Computed values

At the HSE06 level, a neutral silicon vacancy (VSi) (next to 2 Ge and 2 Si) in SiGe in R3, no. 146 (Si-rich case, periodic cell with 32 atoms) (remark: doubtful: it includes the strain energy of another functional's geometry) shows a formation energy of 1.9 eV.
At the r²SCAN level, a neutral Cu vacancy in RhPtCu2 in P4/mmm (32-atom cell, from the pure elements) shows a formation energy of 1.5 eV.
At the r²SCAN level, a neutral calcium vacancy (VCa) in Ca2Pd4Ga3Sb in P-4m2, no. 115 (30-atom simulation cell, with respect to the elemental phases) shows a formation energy of 3.3 eV.
At the r²SCAN level, a neutral O vacancy (2-fold site) in K2Pb2Ge2O7 in P-3 (26-atom cell, from the pure elements) shows a formation energy of 3.7 eV.
At the r2SCAN+rVV10 level, a neutral tantalum-on-tungsten antisite (TaW) in TaWS4 in R3m, no. 160 (24-atom simulation cell, with respect to the elemental phases) (remark: doubtful: it includes the strain energy of another functional's geometry) shows a formation energy of -0.9 eV.
At the HSE06 level, a neutral Nb vacancy (8-fold site) in Nb6WRh in I4/mmm (32-atom cell, from the pure elements) (remark: doubtful: it includes the strain energy of another functional's geometry) shows a formation energy of 3.7 eV.
At the HSE06 level, a neutral Mg-on-Al antisite (site 2 of 3) in Ca2MgAu3Al4 in P-4m2 (30-atom cell, from the pure elements) (remark: doubtful: it includes the strain energy of another functional's geometry) shows a formation energy of 0.2 eV.
At the r2SCAN+SOC level, a neutral bromine vacancy (VBr) (4-fold site) in Na2CdBr4 in Cmmm, no. 65 (28-atom simulation cell, with respect to the elemental phases) (remark: doubtful: it includes the strain energy of another functional's geometry) shows a formation energy of 3.8 eV.
At the LDA level, a neutral gallium-on-aluminum antisite (GaAl) (10-fold site) in Ca2Ga2Al5 in P4/mmm, no. 123 (36-atom simulation cell, with respect to the elemental phases) shows a formation energy of -0.1 eV.
According to r²SCAN, a neutral Ga-on-In antisite in InGaTe3 in P1 (30-atom cell, from the pure elements) has a formation energy of 0.1 eV.
At the PBEsol level, a neutral tellurium-on-zinc antisite (TeZn) (site 2 of 3) in Cd4Zn3S5Te2 in R3m, no. 160 (42-atom simulation cell, with respect to the elemental phases) shows a formation energy of 2.5 eV.
At the MS-B86bl level, a neutral iron vacancy (VFe) (site 1 of 3) in Fe7Ir in I4/mmm, no. 139 (Fe-rich case, periodic cell with 32 atoms) (remark: doubtful: it includes the strain energy of another functional's geometry) shows a formation energy of 2.0 eV.
According to PBEsol, a neutral manganese-on-cobalt antisite (Mn_{Co}) in V6MnCo in P4/mmm, no. 123 (32-atom simulation cell, with respect to the elemental phases) has a formation energy of -0.2 eV.
According to HSE06, a neutral nitrogen vacancy (VN) in Cr2RhN in P-6m2, no. 187 (36-atom simulation cell, with respect to the elemental phases) (remark: doubtful: it includes the strain energy of another functional's geometry) has a formation energy of 3.0 eV.
At the rSCAN level, a neutral nickel vacancy (VNi) in Ni2Si3 in P63/mmc, no. 194 (Si-rich case, periodic cell with 40 atoms) (remark: doubtful: it includes the strain energy of another functional's geometry) shows a formation energy of 1.4 eV.
At the r2SCAN+SOC level, a neutral platinum vacancy (VPt) in SrPt2ZnIn in I-4m2, no. 119 (25-atom simulation cell, with respect to the elemental phases) (remark: doubtful: it includes the strain energy of another functional's geometry) shows a formation energy of 1.7 eV.
According to LDA, a neutral Ga-on-Sb antisite (next to 3 Al and 1 Ga) in GaAl2Sb3 in P2 (24-atom cell, from the pure elements) has a formation energy of 1.7 eV.
At the r2SCAN+rVV10 level, a neutral germanium vacancy (VGe) in AgRhGeS4 in Imma, no. 74 (28-atom simulation cell, with respect to the elemental phases) shows a formation energy of 4.4 eV.
At the HSE06+D3(BJ) level, a neutral selenium vacancy (VSe) (6-fold site) in Sb4Se3 in R-3m, no. 166 (Sb-rich case, periodic cell with 28 atoms) (remark: doubtful: it includes the strain energy of another functional's geometry) shows a formation energy of 1.9 eV.
At the r2SCAN+rVV10 level, a neutral sulfur vacancy (VS) (site 1 of 3) in NbW3S3Se5 in P3m1, no. 156 (36-atom simulation cell, with respect to the elemental phases) shows a formation energy of 3.9 eV.
At the PBEsol level, a neutral nitrogen-on-carbon antisite (NC) (site 1 of 2) in Ti2CN in P-1, no. 2 (24-atom simulation cell, with respect to the elemental phases) shows a formation energy of -1.9 eV.
According to HSE06, a neutral titanium-on-zirconium antisite (TiZr) in ZrTiCSe in P63mc, no. 186 (32-atom simulation cell, with respect to the elemental phases) (remark: doubtful: it includes the strain energy of another functional's geometry) has a formation energy of 0.6 eV.
At the PBEsol level, a neutral oxygen vacancy (VO) in InSb2O4Br in P4/mmm, no. 123 (32-atom simulation cell, with respect to the elemental phases) shows a formation energy of 4.0 eV.
At the BEEF-vdW level, a neutral arsenic-on-nitrogen antisite (AsN) (site 2 of 3) in Ga2NAs in Pm, no. 6 (24-atom simulation cell, with respect to the elemental phases) (remark: doubtful: it includes the strain energy of another functional's geometry) shows a formation energy of 0.0 eV.
According to r²SCAN, a neutral zinc-on-magnesium antisite (ZnMg) in Ca5MgZn2 in Fmmm, no. 69 (32-atom simulation cell, with respect to the elemental phases) has a formation energy of -0.3 eV.
At the r²SCAN level, a neutral tin vacancy (VSn) in Sr3Au2Sn2 in C2/m, no. 12 (28-atom simulation cell, with respect to the elemental phases) shows a formation energy of 1.5 eV.
According to AM05, a neutral Sn interstitial in PbTi2SnO6 in Amm2 (30-atom cell, from the pure elements) (remark: doubtful: it includes the strain energy of another functional's geometry) has a formation energy of 5.2 eV.
According to optB88-vdW, a neutral zirconium vacancy (VZr) (site 3 of 3) in Zr2S3 in C2/m, no. 12 (S-rich case, periodic cell with 30 atoms) (remark: doubtful: it includes the strain energy of another functional's geometry) has a formation energy of -1.8 eV.
At the HSE06 level, a neutral lead vacancy (VPb) (site 2 of 3) in MgPb3S3Se in R3m, no. 160 (32-atom simulation cell, with respect to the elemental phases) (remark: doubtful: it includes the strain energy of another functional's geometry) shows a formation energy of 2.6 eV.
According to r²SCAN, a neutral tin-on-selenium antisite (SnSe) (site 2 of 3) in Pb3SnSe4 in Pmn21, no. 31 (32-atom simulation cell, with respect to the elemental phases) (remark: doubtful) has a formation energy of 2.4 eV.
At the MS-PBEl level, a neutral rubidium vacancy (VRb) (8-fold site) in Rb2AsP2 in Fmmm, no. 69 (50-atom simulation cell, with respect to the elemental phases) (remark: doubtful: it includes the strain energy of another functional's geometry) shows a formation energy of 1.6 eV.
According to LDA, a neutral oxygen vacancy (VO) (site 2 of 2) in NaZnSO4F in C2/c, no. 15 (32-atom simulation cell, with respect to the elemental phases) (remark: doubtful: it includes the strain energy of another functional's geometry) has a formation energy of 3.1 eV.